DFT results

[rev-vdW-DF2//r²SCAN+rVV10] α-AlF₃(011̄2) at the pentacoordinated surface site, reaction Al(CH3)* + 2 F* → Al vacancy + AlF2(CH3)(g) at a top Al atom (originally bonded to 5 F), simulation cell with a 1.92 nm² cross-section parallel to the surface (remark: not checked against measurements; a state may be metastable): desorption energy of the etch product = 3.69 eV
[r²SCAN+rVV10] otherwise H-covered Si(001)-2×1 with rebonded SB steps, reaction Ga(C2H5)3(g) → Ga(C2H5)2* + C2H5* (dissociative adsorption) at two neighbouring rebonded atoms at a step's foot (bare Si and bare Si), 4.73 nm² cell: zero-point correction to the adsorption energy before reaction = -0.02 eV, zero-point correction to the reaction energy (from the separated reactants to the product) = 0.03 eV
[transition-state theory on rev-vdW-DF2//r²SCAN+rVV10] a-TiO₂ slab with 4.1 surface OH per nm², reaction O-H* + Hf(NMe2)4 → O-Hf(NMe2)3* + HNMe2 (Hf(NMe2)4 = tetrakis(dimethylamido)hafnium) at a full inhibitor layer of butanethiol (bound by BuSH + OH* → C4H9S* + H2O; 2.7 per nm²), 10 Pa gas pressure, 1.46 nm² cell (remark: not checked against measurements; a lower path may exist; a surface atom is drawn up, over an unknown barrier; from a constrained structure, not a true saddle; one patch of a glass that a learned potential made; the top may be a constrained point on the way into the layer; with estimated vibrations): log10 of the rate constant of the reaction from the adsorbed state in s⁻¹ (250 °C) = 2.3
[r2SCAN meta-GGA] interstitial H in a stack of orthorhombic Hf0.5Zr0.5O2 between TiN(111) electrodes with 5.6 more O per nm², located in the electrode at a distance of 2.6 Å from interface #1, areal concentration 6.3×10¹³ cm⁻² (remark: one site in one model; not checked against measurements): formation energy at the electrode's Fermi level (against H2 molecules) = 2.14 eV
[LAK on r²SCAN geometries] amorphous In-Ga oxide (In:Ga = 3:1), O atom (neighbours In at 2.11 Å (which has 6 O), In at 2.16 Å (6 O), In at 2.30 Å (5 O), In at 2.64 Å (6 O); 2.58 Å from the defect) at interstitial H (charge -1; as H on metal; nearest metals In at 1.8 Å, In at 2.2 Å, In at 2.5 Å, In at 3.0 Å and In at 3.1 Å) (remark: such values missed their lab check; a learned potential made the glass; usually not the lowest form at this charge): quadrupole coupling C_Q of ¹⁷O = -2.16 MHz, field-gradient asymmetry η = 0.54
[r2SCAN meta-GGA] amorphous 1:1:2 indium-gallium-zinc oxide, In atom (bonded to 5 O at 2.09 to 2.19 Å), pristine structure from quench run 5 (remark: such values missed their lab check, which had only other elements; a learned potential made the glass): quadrupole coupling C_Q of ¹¹⁵In = 213 MHz, field-gradient asymmetry η = 0.70
[harmonic transition-state theory on RPBE//rev-vdW-DF2] the reaction Rh(C2H5)F3* → RhF3* + C2H5* on Al/Rh-terminated RhAl(110): log10 of the forward rate constant in s⁻¹ (200 °C) = 0.1, log10 of the forward rate constant in s⁻¹ (300 °C) = 2.3, log10 of the forward rate constant in s⁻¹ (400 °C) = 3.9, log10 of the backward rate constant in s⁻¹ (300 °C, per site at unit coverages) = 10.0
[ωB97X-D3(BJ)] gaseous SeMeCl, name: chloro(methyl)selenium: zero-point energy = 1.056 eV, lowest harmonic wavenumber = 172 cm-1, highest harmonic wavenumber = 3200 cm-1
[HSE06 on r²SCAN geometries] InGaZnO₄ quenched into the amorphous state at 3 K ps⁻¹, In atom (bonded to 5 O at 2.07 to 2.16 Å), pristine structure from quench run 2 (remark: such values missed their lab check, which had only other elements; a learned potential made the glass): quadrupole coupling C_Q of ¹¹⁵In = 156 MHz
[HISS] O vacancy with added 2 H near the interface of orthorhombic Hf0.5Zr0.5O2(100) on amorphous SiO2, 0.3 Å from interface 1, on the orthorhombic Hf₀.₅Zr₀.₅O₂ side (remark: one site in one model; the passivant doesn't stay bonded at the defect; not checked against measurements): binding energy (positive if bound) relative to 2 free H atoms (Fermi level at the VBM of orthorhombic Hf0.5Zr0.5O2) = 11.83 eV, binding energy (positive if bound) relative to 2 free H atoms (Fermi level at mid-gap of orthorhombic Hf0.5Zr0.5O2) = 5.39 eV
[RPBE//r²SCAN+rVV10] pristine bixbyite Y₂O₃(111) surface, reaction Y(hfac)2* + Hhfac(g) → Y(hfac)3* + H* (on O) at a top Y atom (originally bonded to 5 O), simulation cell with a 1.94 nm² cross-section parallel to the surface (remark: not checked against measurements; a state may be metastable): reaction energy of the ligand's uptake = -0.49 eV
[r²SCAN+rVV10//rev-vdW-DF2] elementary step CH₂C(O)CHCCHCH* + O* → CH₂C(O)CHCCHC* + OH* on Rh(111) (remark: not checked against measurements; the slab's lower magnetic state isn't used): reaction energy (each species adsorbed separately) = 0.27 eV
[harmonic transition-state theory on rev-vdW-DF2] dissociation of adsorbed COOH into adsorbed CO and OH on the Al-terminated Al₃Ta(110) surface (remark: this method missed its lab check on barriers): log10 of the forward rate constant in s⁻¹ (200 °C) = 6.8, log10 of the forward rate constant in s⁻¹ (300 °C) = 7.8, log10 of the forward rate constant in s⁻¹ (400 °C) = 8.6, log10 of the backward rate constant in s⁻¹ (300 °C, per site at unit coverages) = -0.6
[HSE06 hybrid DFT] monoclinic (P21/c) ZrO2 with Ni on 3.12% of the cation sites and compensating vacancies on 1.56% of the O sites, stress-free, one quasi-random Zr31NiO63 cell (remark: not checked against measurements): shortest edge of the pseudocubic cell = 5.152 Å, middle edge of the pseudocubic cell = 5.184 Å, longest edge of the pseudocubic cell = 5.326 Å
[r²SCAN+rVV10 on rev-vdW-DF2 geometries] bare (110)-oriented molybdenum surface, ordered monolayer of the thiol C12H23F3S (R-SH → RS* + ½ H2, R = 12,12,12-trifluorododecyl) (remark: this kind of calculation missed its lab check): packing density with the lowest energy per molecule (out of 3.58, 4.09 and 4.77) = 3.58 molecules/nm²
[ωB97M-V/C-PCM//B3LYP-D4] the aqueous cleavage of the Ge-O bond of Ge(OH)F2-OGe(OH)3 (a cluster model of GeO2) by HF with H3O⁺, 3 further explicit waters, etchant at 1 mol/L, its parts already together, associative path (remark: this method missed its lab check; in ωB97M-V/SMD it lies below a neighboring minimum, so is no barrier from that side): Gibbs energy of the first transition state relative to the separated reactants (Ge-F forms and H transfer, 25 °C) = 37.5 kJ/mol, Gibbs energy of the third transition state relative to the separated reactants (H transfer, 25 °C) = -12.0 kJ/mol